DFT results

FeCl4 [I-42m] by r2SCAN+U+rVV10 → ρ 2.64 g/cm^3, E_hull (compound itself excluded from the hull) 197 meV per atom, electronic density of states at the Fermi level N(EF) 0.76 per eV per atom
LiScBr4 [P2/c] by r²SCAN → r2SCAN high-frequency relative permittivity 3.86
NbV2In [Fm-3m] by r²SCAN → maximum local moment m_max 2.30 μ_B, saturation magnetization 0.00 T, energy of the lowest non-ferromagnetic order relative to the ferromagnetic state -447 meV per magnetic atom
ZrPSe [Immm] by r²SCAN → heat of formation -1.30 eV/atom
ordered Cs0.5Rb0.5TcCl3 [Fm-3m] by r²SCAN → ρ 3.64 g/cm^3, E_hull (compound itself excluded from the hull) 244 meV per atom, atomisation energy per atom 3.47 eV/atom
FeMoF6 [R-3] by r2SCAN+rVV10 → magnetic moment per atom 0.25 μB/atom
La2CuInO6 [P2_1/c] by r²SCAN → magnetic moment per atom 0.00 μB/atom
Ni2HfTe3 [P2_1/m] by r2SCAN+rVV10 → theoretical energy band gap 0.00 eV